DFT results

In2Se3 [C2/m], no spin by r2SCAN+rVV10 → formation enthalpy -0.63 eV per atom [measured: In2Se3 (hexagonal): formation enthalpy -326 kJ/mol, or -0.676 eV/atom]
Zn₈FeGa₃O₉N₃ [P1], (0 1 0) surface plane by RPBE (remark: on the FeGaON side of (010), with the saddle 0.46 eV below the gas) → RPBE energy barrier for dissociative chemisorption of H₂O(g) 0.00 eV
ZnTiN₂ (zinc titanium nitride) [P2₁], (2 1 1) surface plane by r2SCAN+rVV10 (remark: may be polar) → surface energy per unit area 2.09 J m-2
CsGdI4 [Pbcm] by r²SCAN → mean atomic volume 48.5 Å³ per atom
Ba₂LuAgO₃Te [P4/nmm] by SCAN → mean atomic volume 20.8 Å³ per atom
MgIr₈Ga₇ [Pm3̄m], neutral V_Ir defect by r²SCAN → change in net magnetic moment per vacancy 0.00 μ_B
Al₄RhF₁₅ [R3̄c], (112̄0) surface plane by r²SCAN → VBM depth below vacuum 8.68 eV
MgBAsO5 [P21/c], (001) surface by r²SCAN → surface energy per unit area 0.89 J m-2
La₂MgSiN₄ [P2₁/m] by r2SCAN+rVV10 → density ρ 5.85 g/cm^3, energy relative to competing phases 19 meV atom⁻¹, crystal binding energy relative to isolated atoms 5.79 eV per atom
Ni₈Al₇Sn₂ [P3̄m1] by r²SCAN → magnetization M 0.00 Bohr magnetons per atom
Ca2GaSi3 [Imm2], (112) surface by r²SCAN → surface energy per unit area 0.73 J m-2
Cd₅Te₄Se [P3m1], (112̄0) surface plane by r2SCAN+rVV10 → VBM depth below vacuum 5.63 eV